{"compound": "As_Si at the C54-TiSi2(010)/Si(001) interface", "system": "1.35 x 10^14 cm^-2", "method": "DFT (r2SCAN)", "remark": "the contact is strongly strained; an idealized interface; this method failed its lab check", "interface segregation energy E_seg with respect to bulk Si [eV]": -0.93, "dopant segregation energy, C54 TiSi2 bulk to interface [eV]": -0.23, "partition energy between C54-TiSi2 and Si (E in C54-TiSi2 minus E in Si) [eV]": -0.70}
{"compound": "Cu3Au-type HfIr3(100)/orthorhombic In4Se3(100) interface", "method": "r2SCAN+rVV10 with HSE06 band edges", "remark": "this method failed a lab check: a barrier's change between two metals on one substrate", "Ec − EF at the interface [eV]": 0.08, "EF − Ev at the interface [eV]": 0.54}
{"compound": "orthorhombic KAuO2(010)/orthorhombic CaNb2O4(100) junction", "method": "r2SCAN+rVV10 with HSE06 band edges", "valence band step from CaNb2O4 to KAuO2 [eV]": -1.54, "conduction band step from CaNb2O4 to KAuO2 [eV]": -0.73}
{"compound": "monoclinic As2Te3(201)/tetragonal CuGaTe2(110) junction", "method": "r2SCAN+rVV10 with HSE06 band edges", "valence band step from CuGaTe2 to As2Te3 [eV]": -0.43, "conduction band step from CuGaTe2 to As2Te3 [eV]": -0.97}
{"compound": "interface of β-Al1.25In0.25Ga0.5O3 with β-Ga2O3, strained to β-Al0.5Ga1.5O3 (−201)", "method": "a dielectric-dependent hybrid+SOC", "conduction band step from β-Al1.25In0.25Ga0.5O3 to β-Ga2O3 [eV]": -0.762, "calculated energy gap of β-Al1.25In0.25Ga0.5O3 [eV]": 6.019, "calculated energy gap of β-Ga2O3 [eV]": 5.163}
{"compound": "tetragonal LaOF(101) deposited on body-centered cubic Mo(110)", "method": "r2SCAN+rVV10", "remark": "an idealized interface; this method failed its lab check", "inverse interface capacitance 1/Ci (ions relaxed) [m²/F]": -2.5, "added EOT (electronic + ionic response) [Å]": -0.9}
{"compound": "4H-SiC with an a-Si0.9Ga0.1O1.67N0.19 overlayer", "method": "r2SCAN with hybrid band edges", "remark": "a learned potential made the glass; this method failed a lab check: barrier for electrons", "conduction band step from 4H-SiC to Si0.9Ga0.1O1.67N0.19 [eV]": 2.291}
{"compound": "Si(111) with a ScPd overlayer", "method": "DFT (r2SCAN)", "specific interfacial energy [J/m²]": 0.07}
{"compound": "Ga_Si at the C54-TiSi2(311)/Si(111) interface", "system": "1.3 x 10^14 cm^-2", "method": "DFT (r2SCAN)", "remark": "the contact is strongly strained; the reference site may not be converged; an idealized interface; this method failed its lab check", "interface segregation energy E_seg with respect to bulk Si [eV]": -1.14, "dopant segregation energy, C54 TiSi2 bulk to interface [eV]": -0.74, "partition energy between C54-TiSi2 and Si (E in C54-TiSi2 minus E in Si) [eV]": -0.40}
{"compound": "Si(111) with an ErSi overlayer, with interfacial Se", "method": "DFT (r2SCAN)", "specific interfacial energy [J/m²]": 0.46}
{"compound": "Al_Ge or Al_Si at the Ge/Si0.25Ge0.75(001) heterointerface", "system": "1.59 x 10^14 cm^-2", "method": "DFT (r2SCAN)", "remark": "the alloy is an ordered stand-in", "total energy with the impurity replacing Ge in the first atomic layer of Ge minus that with it at the main interface site [eV]": 0.01, "relative energy (Ge site in the 2nd Ge atomic layer vs. main interface site) [eV]": 0.00, "total energy with the impurity replacing Ge in the interior of Ge minus that with it at the main interface site [eV]": -0.03}
{"compound": "cubic LaMg(100) deposited on rhombohedral Sr2NI(10-11)", "method": "r2SCAN+rVV10", "remark": "this method failed a lab check: work of separation", "work of separation [J/m²]": 0.75}
{"compound": "ScCu on α-Ga2O3(0001)", "method": "r2SCAN with HSE06 band edges", "remark": "this method failed its lab check", "Ec − EF at the interface [eV]": -0.09, "EF − Ev at the interface [eV]": 4.72}
{"compound": "crystalline W3TaN4 on amorphous ZrO2 with 7 O/nm² between them", "method": "DFT (r2SCAN)", "remark": "a learned potential made the glass; this method failed its lab check", "eWF [eV]": 5.064}
{"compound": "GaN(000-1) with a Cr3Si overlayer", "method": "DFT (r2SCAN)", "specific interfacial energy [J/m²]": 2.76}
{"compound": "rhombohedral BaSiF6(11-20)/rhombohedral RbErO2(0001) junction", "method": "r2SCAN+rVV10 with HSE06 band edges", "remark": "4f levels left out", "valence band step from RbErO2 to BaSiF6 [eV]": -8.33, "conduction band step from RbErO2 to BaSiF6 [eV]": -3.10}
{"compound": "crystalline MoWC2 on amorphous Al2O3 with 2 O/nm² between them", "method": "r2SCAN with HSE06 band edges", "remark": "a learned potential made the glass; doubtful", "EF − Ev at the interface [eV]": 3.297}
{"compound": "1L-SnS2/1L-W0.75Mo0.25Te2", "method": "r2SCAN+rVV10 with HSE06 band edges", "remark": "unreliable, as it has next to no gap", "conduction band step from W0.75Mo0.25Te2 to SnS2 [eV]": -1.222}
{"compound": "cubic TiC(100) deposited on thortveitite-type In2Si2O7(110)", "method": "r2SCAN+rVV10", "minimum distance across the interface d_min [Å]": 2.04, "interfacial dipole shift [eV]": -0.79}
{"compound": "Immm Li2PdO2(001) on Fm-3m BaO(100)", "method": "r2SCAN+rVV10", "work of separation [J/m²]": 1.26, "minimum distance across the interface d_min [Å]": 1.91, "interfacial dipole shift [eV]": 1.00}
{"compound": "CaTiO3(100) with a Pd(001) overlayer", "method": "r2SCAN+rVV10", "interface distance d_int [Å]": 1.73}
{"compound": "4H-SiC with an a-Lu0.6Ga0.4O1.5 overlayer", "method": "r2SCAN with hybrid band edges", "remark": "a learned potential made the glass", "valence band step from Lu0.6Ga0.4O1.5 to 4H-SiC [eV]": 2.209}
{"compound": "cubic Laves phase NdMg2(111) deposited on orthorhombic GdAlO3(110)", "method": "r2SCAN+rVV10", "minimum distance across the interface d_min [Å]": 2.11, "interfacial dipole shift [eV]": 0.14}
{"compound": "F-43m AlAs(110) on P63/mmc MoS2(0001)", "method": "r2SCAN+rVV10 with HSE06 band edges", "valence band step from MoS2 to AlAs [eV]": -0.05, "conduction band step from MoS2 to AlAs [eV]": 0.49}